r2SCAN+rVV10 run on trigonal As₄B₂O₂₁Si₆ (P3) finished: magnetization M = 0.00 μB/atom
optB86b-vdW run on β-tin monosulfide (Cmcm) finished: magnetization M = 0.00 μB/atom
r2SCAN+rVV10 run on HfMoSb4 (Cm) finished: magnetization M = 0.00 μB/atom
HSE06 run on Bi(CO3)F (Pnma) finished: magnetization M = 0.00 μB/atom
r2SCAN run on tetragonal B₂ClK₃O₁₀Si₃ (I4̄) finished: magnetization M = 0.00 μB/atom
r2SCAN run on tetragonal NaO₄VZn (I4̄) finished: magnetization M = 0.00 μB/atom
r2SCAN run on ReZn (P63/mmc) finished: magnetization M = 0.00 μB/atom
r2SCAN+rVV10 run on trigonal ClSeTl₃ (P3m1) finished: magnetization M = 0.00 μB/atom
r2SCAN+rVV10 run on tetragonal potassium tetrachloroborate (I4₁/a) finished: magnetization M = 0.00 μB/atom
r2SCAN run on orthorhombic Bi₂K₂O₁₂Ta₂W (Aea2) finished: magnetization M = 0.00 μB/atom
r2SCAN+rVV10 run on CuS (P42/mmc) finished: magnetization M = 0.00 μB/atom
r2SCAN run on monoclinic Co₂PaU (C2) finished: magnetization M = 0.00 μB/atom
r2SCAN run on hexagonal strontium telluride (P6₃/mmc) finished: magnetization M = 0.00 μB/atom
PBEsol run on Zr3Al (Pm-3m) finished: magnetization M = 0.00 μB/atom
r2SCAN run on MgIn2Cl4 (Fd-3m) finished: magnetization M = 0.00 μB/atom
r2SCAN run on Sr2P2O7 (Pnma) finished: magnetization M = 0.00 μB/atom
r2SCAN run on monoclinic FK₅Mo₄O₁₄ (C2/c) finished: magnetization M = 0.00 μB/atom
r2SCAN run on tetragonal Cu₂SeTe (P4mm) finished: magnetization M = 0.00 μB/atom
r2SCAN run on Zr2Ta5In (P4/mmm) finished: magnetization M = 0.00 μB/atom
r2SCAN run on orthorhombic FeInLi₂O₄ (Pmm2) finished: magnetization M = 0.00 μB/atom
optB86b-vdW run on monoclinic AsF₆NS₂ (C2/m) finished: magnetization M = 0.00 μB/atom
vdW-DF3-opt2 run on trigonal AuF₆Hg₂Nb (P3̄1m) finished: magnetization M = 0.00 μB/atom
rev-vdW-DF2 run on Lu2NBr2 (R-3m) finished: magnetization M = 0.00 μB/atom
r2SCAN+rVV10 run on orthorhombic Li₃NbSe₄ (Pmn2₁) finished: magnetization M = 0.00 μB/atom